When triclinic Cs2Zn2B2As3PO16 (P1) is calculated with DFT (LDA) (remark: doubtful), the hole mass (harmonic mean over directions) is 6.512 m_e. We ran DFT-PBEsol on monoclinic In3Ga3As2P4 (Cm) and found that its hole mass (harmonic mean over directions) is 0.100 m_e and its energy of mixing from InGaAs2 and InGaP2 in the R3m structure is 3.947 meV/atom. When orthorhombic Ba2SnO4 (Pbam) is calculated with DFT-PBE, the hole mass (harmonic mean over directions) is 1.652 m_e, the shear modulus (Hill average) is 35.16 GPa, the Young's modulus (Hill average) is 93.18 GPa, the highest zone-centre vibration of the computed cell is 542.3 cm⁻¹, the Poisson's ratio (Hill average) is 0.325 and the longitudinal speed of sound in a polycrystal is 4.655 km/s. When monoclinic KTl2Bi3S6 (C2/m) is calculated with DFT-PBEsol (remark: doubtful: it relaxed to a cell whose proportions differ from the given one's by over 8%), the hole mass (harmonic mean over directions) is 0.399 m_e, the shear modulus (Hill average) is 24.40 GPa, the Young's modulus (Hill average) is 62.14 GPa, the highest zone-centre vibration of the computed cell is 241.8 cm⁻¹, the energy of mixing from TlBiS2 and KBiS2 in the R-3m structure is -1.593 meV/atom and the Poisson's ratio (Hill average) is 0.274. We ran DFT-PBEsol on orthorhombic Mg2Hg2SeS3 (Fmm2) and found that its hole mass (harmonic mean over directions) is 0.295 m_e, its shear modulus (Hill average) is 16.04 GPa, its Young's modulus (Hill average) is 43.92 GPa, its highest zone-centre vibration of the computed cell is 343.9 cm⁻¹, its energy of mixing from MgHgS2 and MgHgSe2 in the P-4m2 structure is 2.905 meV/atom and its Poisson's ratio (Hill average) is 0.369. When triclinic MoTe4Br (P-1) is calculated with DFT-r2SCAN (remark: doubtful), the hole mass (harmonic mean over directions) is 0.856 m_e. We ran revPBE on monoclinic Ga6P3Sb2As (C2) and found that its hole mass (harmonic mean over directions) is 0.084 m_e. We ran DFT (LDA) on monoclinic SnSiGe4N8 (C2/m) and found that its hole mass (harmonic mean over directions) is 0.798 m_e and its energy of mixing from SnGe2N4 and SiGe2N4 in the Imma structure is 30.60 meV/atom. When monoclinic Mg2ZnCd3O6 (Cm) is calculated with DFT-r2SCAN (remark: doubtful), the hole mass (harmonic mean over directions) is 0.623 m_e. We ran PBE+D3(BJ) on a free-standing 2D crystal of rhombohedral Ga2TeSe (R3m) (3-layer stack) and found that its hole mass (harmonic mean over directions) is 1.209 m_e. When orthorhombic BaCa2As2 (Cmc2_1) is calculated with WC, the hole mass (harmonic mean over directions) is 0.362 m_e. We ran PBE+D3(BJ) on a free-standing 2D crystal of hexagonal WS2 (P6_3/mmc) (2-layer stack) and found that its hole mass (harmonic mean over directions) is 0.885 m_e. We ran DFT-r2SCAN on cubic ZrTi3Pd4Sn4 (P-43m) and found that its hole mass (harmonic mean over directions) is 0.780 m_e and its energy of mixing from TiPdSn and ZrPdSn in the F-43m structure is 10.39 meV/atom. When orthorhombic SnGeSe2 (Pmc2_1) is calculated with rev-vdW-DF2, the hole mass (harmonic mean over directions) is 0.389 m_e. We ran DFT-PBEsol on a free-standing 2D crystal of PbSb2Te4 and found that its hole mass (harmonic mean over directions) is 0.307 m_e. We ran DFT-r2SCAN on a sheet of CdTeMoO6 (P-421m) (1 layer) (remark: doubtful) and found that its hole mass (harmonic mean over directions) is 5.702 m_e. When orthorhombic NaLiCr2F8 (Immm) is calculated with DFT-PBEsol (remark: doubtful), the hole mass (harmonic mean over directions) is 6.115 m_e. We ran DFT-PBE on monoclinic Sn2SiGeO8 (Pm) and found that its hole mass (harmonic mean over directions) is 1.619 m_e and its energy of mixing from SnSiO4 and SnGeO4 in the Pmn21 structure is 3.203 meV/atom. When monoclinic In2GaAl2P2As3 (Pm) is calculated with DFT-PBEsol, the hole mass (harmonic mean over directions) is 0.152 m_e and the energy of mixing from Ga3Al2P2As3 and In3Al2P2As3 in the Cm structure is -0.088 meV/atom. When a free-standing 2D crystal of 2H-WTe2 (P6_3/mmc) (4-layer stack) is calculated with rVV10 (remark: doubtful), the hole mass (harmonic mean over directions) is 0.415 m_e. When Al6Sb5As (P31m) is calculated with DFT-PBEsol, the hole mass (harmonic mean over directions) is 0.216 m_e, the shear modulus (Hill average) is 29.28 GPa, the Young's modulus (Hill average) is 74.88 GPa, the highest zone-centre vibration of the computed cell is 334.6 cm⁻¹ and the energy of mixing from AlSb and AlAs in the P63mc structure is 8.969 meV/atom. When monoclinic SnSiO4 (C2) is calculated with DFT-PBE, the hole mass (harmonic mean over directions) is 2.092 m_e. We ran RPBE+D3 on orthorhombic InGaAl10As12 (Amm2) and found that its hole mass (harmonic mean over directions) is 0.243 m_e. We ran DFT-PBE on a free-standing 2D crystal of monoclinic Ge2SSe (P2_1/m) (2-layer stack) and found that its hole mass (harmonic mean over directions) is 0.319 m_e.